Simulation summary

formula; system; method; remark; stable charge state at the Si VBM [e]; thermodynamically stable charge state for E_F at the Si CBM [e]
Si₄O₅N₂/Si(001) interface with a nearby oxygen vacancy; distance from interface 1 into the amorphous Si₄O₅N₂: 4.7 Å; r²SCAN; "one site in one model; shallow levels aren't counted; the defect moves or rebonds away from this site; its rebonding leaves an atom further out short of a bond"; 1; 0.00
interstitial H near the interface of nitrided SiO2 on Si(110); 5.1 Å into the amorphous SiO2 from interface 2, bonded to 1 O at charge +1, bonded to 1 Si at charge -1; r²SCAN; "one site in one model; shallow levels aren't counted; its depth differs with its charge"; 1; -1
Si₂N₂O/Si(001) interface with a nearby nitrogen vacancy; 3-coordinated site (all Si) in amorphous Si₂N₂O, 3.3 Å away from interface 1; HSE06; "one site in one model; shallow levels aren't counted"; 1; -1
O vacancy near the interface of HfO₂ on SiO₂ on Si(001); 2.3 Å inside a-SiO₂, from interface 3, the second interface of SiO₂ with HfO₂, at a 2-fold Si-coordinated site; HISS; "one site in one model; shallow levels aren't counted; includes a wider rearrangement of the stack"; 2; 0.00